{"compound": "PbF4", "space_group": "I4/mmm, No. 139", "system": "two-dimensional crystal, layer count 3", "method": "PBE+D3(BJ)", "valence band maximum below the vacuum level [eV]": 10.58}
{"compound": "Co(111) surface", "space_group": "Fm-3m, No. 225", "system": "slab thickness = 18.3 Å", "method": "DFT (LDA)", "remark": "doubtful: it includes the strain energy of another functional's geometry", "surface energy per unit area [J/m²]": 2.64, "expt.": "Co (Fm-3m): mean surface energy = 2.282 J/m² (high temperature, near melting point)"}